* orthorhombic K<sub>2</sub>CaCdBiSb (space group I2<sub>1</sub>2<sub>1</sub>2<sub>1</sub>, No. 24): SevenNet-l3i5 (machine-learned potential) formation enthalpy -0.62 eV/atom
* monoclinic Ga<sub>3</sub>AlPN<sub>3</sub> (space group Pm, No. 6): mBEEF (remark: doubtful: it includes the strain energy of another functional's geometry) formation enthalpy -0.60 eV/atom
* tetragonal MgHg<sub>4</sub>Se<sub>2</sub>Te<sub>3</sub> (space group I-4m2, No. 119): HSE06 formation enthalpy -0.43 eV/atom
* monoclinic Sr<sub>2</sub>MgIn<sub>3</sub> (space group Cm, No. 8): r²SCAN formation enthalpy -0.52 eV/atom
* PtNi5 (space group P-6m2): r²SCAN formation enthalpy 0.08 eV/atom
* tetragonal Ir<sub>2</sub>MgAl (space group P4/mmm, No. 123): PET-OMat-S (machine-learned potential) formation enthalpy -0.69 eV/atom
* cubic ScHfRuCo (space group F-43m, No. 216): LDA formation enthalpy -0.59 eV/atom
* Ga2PSb (space group C2/m): r²SCAN formation enthalpy 0.01 eV/atom
* orthorhombic La<sub>2</sub>Lu<sub>3</sub>ZrGa<sub>4</sub> (space group C222, No. 21): PET-OMAD-S (machine-learned potential) formation enthalpy -0.37 eV/atom
* CdRhNiPb (space group F-43m): SevenNet-0 (machine-learned potential) formation enthalpy 0.00 eV/atom
* ScIr₂CuB₂ (space group Cmmm, No. 65): LDA (remark: doubtful: it includes the strain energy of another functional's geometry) formation enthalpy -0.46 eV/atom
* Sr2AgAuPSb (space group Cm): r²SCAN+D4 formation enthalpy -0.90 eV/atom
* tetragonal Ga<sub>4</sub>BP<sub>5</sub> (space group I-4, No. 82): r²SCAN formation enthalpy -0.45 eV/atom
* trigonal LaSc<sub>2</sub>NC<sub>2</sub> (space group P-3m1, No. 164): HSE06 formation enthalpy -0.37 eV/atom
* cubic MgScCuSn (space group F-43m, No. 216): r²SCAN formation enthalpy -0.28 eV/atom
* orthorhombic Cu<sub>2</sub>Si (space group Immm, No. 71): vdW-DF2 (remark: doubtful: it relaxed to a cell whose proportions differ from the given one's by over 8%) formation enthalpy 0.23 eV/atom